Calculated properties

r2SCAN+D3(BJ) gives Sb replacing Sn (SbSn) (site 1 of 3) in HfSn3O8 [Cm, #8] (1 in 9) a substitution energy of 2.12 eV.
r2SCAN+SOC predicts that Ta substituting for W in Nb5WC3 [P3m1] (1 in 4) has a substitution energy of -1.03 eV.
MACE-MPA-0 (machine-learned potential) predicts that P replacing Ge (PGe) (next to 4 Ge) in ordered Ge0.75Si0.25 [Pmm2, #25] (1 in 24) has a substitution energy of -0.01 eV.
HSE predicts that La replacing Ba (LaBa) in K2BaBiH [P2/m, #10] (1 in 6) (remark: doubtful: it includes the strain energy of another functional's geometry) has a substitution energy of 1.07 eV.
PET-MAD-S 1.6+D3(BJ) (machine-learned potential) gives Ag replacing Na (AgNa) (6-fold site) in Fr2Na3I5 [C2/m, #12] (1 in 9) a substitution energy of 2.80 eV.
LDA predicts that Zn replacing Au (ZnAu) in BaAuCu [P-6m2, #187] (1 in 8) (remark: doubtful: it includes the strain energy of another functional's geometry) has a substitution energy of 1.02 eV.
r²SCAN gives Sb replacing S (SbS) (next to 1 Hg and 3 Zn) in Cd2HgZn3S6 [P3m1, #156] (1 in 18) a substitution energy of 2.58 eV.
PET-OMat-S (machine-learned potential) predicts that Hg replacing Ag (HgAg) (site 2 of 2) in PtAgO2 [P2/m, #10] (1 in 6) has a substitution energy of 0.34 eV.
r²SCAN gives N replacing S (NS) (next to 3 Cu and 1 Ge) in Cu2GeS3 [Imm2, #44] (1 in 15) a substitution energy of 1.90 eV.
HSE predicts that As replacing Ge (AsGe) (4-fold site) in Ti2IrGe2 [C2/m, #12] (1 in 12) has a substitution energy of 0.05 eV.
AM05 gives W substituting for Ti (site 1 of 2) in hexagonal BaTiO3 [P63/mmc] (1 in 6) (remark: doubtful: it includes the strain energy of another functional's geometry) a substitution energy of 3.34 eV.
r²SCAN gives As replacing Se (AsSe) (site 2 of 3) in Cd6S2Se3Te [Cm, #8] (1 in 9) a substitution energy of 2.12 eV.
MACE-MPA-0 (machine-learned potential) gives Cl substituting for S in GaPSSe3 [P1] (1 in 6) a substitution energy of -0.46 eV.
HSE predicts that Cd replacing Sn (CdSn) (6-fold site) in CaSn2 [R-3m, #166] (1 in 16) has a substitution energy of 0.21 eV.
PET-OMat-S (machine-learned potential) gives Hg substituting for Al (next to 10 Al) in LaMnAl11 [P-1] (1 in 22) a substitution energy of 0.70 eV.
r²SCAN gives Mn replacing Rh (MnRh) (4-fold site) in La2Rh3CuAl4 [P-4m2, #115] (1 in 12) a substitution energy of 1.71 eV.
GAM predicts that Mn replacing Mg (MnMg) (site 1 of 2) in Mg2SiO4 [P-3m1, #164] (1 in 12) has a substitution energy of 1.25 eV.
r²SCAN gives Pd replacing Ag (PdAg) in Au5AgGa2 [I4/mcm, #140] (1 in 4) a substitution energy of -0.28 eV.
r²SCAN predicts that Bi replacing Sn (BiSn) in CoB2SnO6 [R-3, #148] (1 in 4) has a substitution energy of 2.40 eV.
GGA-PBEsol predicts that Sb substituting for Ru in RuAl2 [Fddd] (1 in 8) has a substitution energy of 5.49 eV.
BEEF-vdW gives Ti replacing Zr (TiZr) in YZrN2 [R-3m, #166] (1 in 7) (remark: doubtful: it includes the strain energy of another functional's geometry) a substitution energy of 0.74 eV.
mBEEF gives C replacing N (CN) (site 1 of 8) in ScInAl2N4 [P3m1, #156] (1 in 32) (remark: doubtful: it includes the strain energy of another functional's geometry) a substitution energy of 3.67 eV.
r²SCAN predicts that Au replacing Nb (AuNb) (5-fold site) in Ba2Nb5O9 [P4/mmm, #123] (1 in 10) has a substitution energy of 4.33 eV.
HSE gives Sc replacing Lu (ScLu) (site 2 of 3) in Lu2Te3 [R-3, #148] (1 in 12) a substitution energy of 0.31 eV.